Computed values

With BEEF-vdW, we obtain for CdGeI4 (space group C2/m) a V/N of 41 Å^3/atom.